First-principles data

## a-HfO2 with an OH site density of 6.7 sites/nm², reaction [C6H4FN]H* + Hf(NMe2)4 → [C6H4FN]Hf(NMe2)3* + HNMe2 (Hf(NMe2)4 = tetrakis(dimethylamido)hafnium) at a full inhibitor layer of FC6H4NH2 (bound by FC6H4NH2 + OH* → C6H5NF* + H2O; 3.3 per nm²), less one molecule per cell,, 10 Pa gas pressure, 1.19 nm² cell
transition-state theory on rev-vdW-DF2//r2SCAN+rVV10 results
remark: not checked against measurements; one patch of a glass that a learned potential made; other bonds change too; with estimated vibrations
log10 of the net turnover frequency in s⁻¹ at 150 °C, neglecting competing reactions: -6.0
log10 of the net turnover frequency in s⁻¹ at 250 °C, neglecting competing reactions: -6.0
log10 of the net turnover frequency in s⁻¹ at 350 °C, neglecting competing reactions: -6.0

## (111)-oriented TiN terminated by a full monolayer of fluorine instead of the next plane of nitrogen, reaction MoOCl4 → MoCl4* + O* (in which further bonds part too), 10 Pa gas pressure, 0.93 nm² cell
transition-state theory on rev-vdW-DF2//r2SCAN+rVV10 results
remark: this method missed its lab check on sticking probabilities; a structure isn't fully relaxed; includes a rearrangement of the surface; its electronic state is in doubt; other bonds change too; the path was followed in a higher electronic state; the saddle may be that of another motion
log10 of the net turnover frequency in s⁻¹ at 150 °C, neglecting competing reactions: -0.7
log10 of the net turnover frequency in s⁻¹ at 250 °C, neglecting competing reactions: -0.9
log10 of the net turnover frequency in s⁻¹ at 350 °C, neglecting competing reactions: -0.9
log10 of the net turnover frequency in s⁻¹ at 450 °C, neglecting competing reactions: -1.6

## methylated amorphous SiO2 (a model of SiOCH), with 2.8 Si-CH3 and 1.4 OH per nm², carrying the product of O-H* + Mo(cht)(CO)3 → O-Mo(CO)3(cht·H)*, reaction Mo(CO)3(cht·H)* + H2 → MoH(CO)3* + cht·H2, 10 Pa gas pressure, 1.45 nm² cell
transition-state theory on rev-vdW-DF2//r2SCAN+rVV10 results
remark: not checked against measurements; a higher saddle may lie on the way; one patch of a glass that a learned potential made; the precursor's own reaction is doubtful; the slab may have a lower form; with estimated vibrations
log10 of the net turnover frequency in s⁻¹ at 150 °C, neglecting competing reactions: -9.6
log10 of the net turnover frequency in s⁻¹ at 250 °C, neglecting competing reactions: -7.4
log10 of the net turnover frequency in s⁻¹ at 350 °C, neglecting competing reactions: -5.8
log10 of the net turnover frequency in s⁻¹ at 450 °C, neglecting competing reactions: -4.7

## clean (0001) facet of Ru, reaction Si(OH)(OtBu)3 → C12H27O4Si* + H* (by O-H scission; Si(OH)(OtBu)3 = tris(tert-butoxy)(hydroxy)silane) at a full inhibitor layer of butanethiol (bound by BuSH → C4H9S* + ½ H2; 5.7 per nm²), less one molecule per cell,, 10 Pa gas pressure, 1.57 nm² cell
transition-state theory on rev-vdW-DF2//r2SCAN+rVV10 results
remark: not checked against measurements; a structure isn't fully relaxed; a surface atom is drawn up, over an unknown barrier; from a constrained structure, not a true saddle; the final products' energy is unknown; the inhibitors move aside, over an unknown barrier; with estimated vibrations
log10 of the net turnover frequency in s⁻¹ at 150 °C, neglecting competing reactions: -69.6
log10 of the net turnover frequency in s⁻¹ at 250 °C, neglecting competing reactions: -56.7
log10 of the net turnover frequency in s⁻¹ at 350 °C, neglecting competing reactions: -48.0